Task: estimate the r²SCAN result for Sc and Tl on each other's sites in TlScF4 (C2/c) (charge: 0).
Answer: formation energy of a pair of neighbouring anti-site defects 1.71 eV

Task: estimate the r2SCAN+rVV10 result for the sulfur–antimony anti-site defect pair in stibnite antimony trisulfide (charge: 0).
Answer: formation energy of a pair of neighbouring anti-site defects 2.57 eV

Task: estimate the r²SCAN result for the aluminum–gallium anti-site defect pair in Al2GaP3 (No. 9) (charge: 0).
Answer: formation energy of a pair of neighbouring anti-site defects -0.01 eV

Task: estimate the r2SCAN+U result for Ni and Pd on each other's sites in NiPdF6 (R-3) (charge: 0).
Answer: formation energy of a pair of neighbouring anti-site defects 1.82 eV

Task: estimate the r2SCAN+U result for O and P on each other's sites in Mn3(PO4)2 (P21/c) (charge: 0) (remark: ends as another defect, in which an exchanged atom lies far from the site that it was given).
Answer: formation energy of a pair of neighbouring anti-site defects 12.24 eV

Q: What does r²SCAN give for the nitrogen–oxygen anti-site defect pair in Zr8ON2 (No. 12) (charge: 0)?
A: The formation energy of a pair of neighbouring anti-site defects is 0.20 eV.

Task: estimate the r²SCAN result for the chromium–scandium anti-site defect pair in Cr2Sc2Ba3As2O5 (No. 139) (charge: 0).
Answer: formation energy of a pair of neighbouring anti-site defects 1.95 eV

Q: What does r²SCAN give for the copper–zinc anti-site defect pair in AlZn2CuSe4 (No. 121) (charge: 0)?
A: The formation energy of a pair of neighbouring anti-site defects is 0.28 eV.